Within r2SCAN meta-GGA, Pt replacing Ge in chalcopyrite CdGeAs2 in I-42d, tetragonal (1 out of 8) is found to have an a-axis lattice constant of 5.995 Å, a unit-cell edge length c of 11.23 Å, an average bond length at the dopant site (4 nearest neighbors) of 2.397 Å and an atomic volume change ΔΩ/Ω0 of -0.132 %. Within r2SCAN+rVV10, Cu replacing Ni in Ta-Ni compound TaNi3 in Pm-3n, cubic (1 out of 24) is found to have a substitution energy of 0.19 eV. The (100) face of Ta-Al compound Ta3Al2 in P4/mbm, tetragonal (d_slab = 6.9 Å) was studied in DFT (PBEsol), where its density of states within about 0.2 eV of the Fermi energy equals 0.799 states/eV per atom. Within PBEsol+U, the (10-10) face of tin nickel fluoride Sn2NiF6 in P-3, trigonal (d_slab = 20.3 Å) is found to have a magnetic moment per atom of 0.22 μB/atom.